Simulation summary

| compound | case | functional | remark | C_Q (e²qQ/h) of ¹⁷O [MHz] | quadrupolar asymmetry |
|---|---|---|---|---|---|
| low-density non-crystalline InGaZnO4 (mass density 5.24 g/cm³) | O atom (bonded to 3 In at 2.07 to 2.12 Å), no defects, quench #1 | r²SCAN | such values missed their lab check; a learned potential made the glass | 4.71 | 0.55 |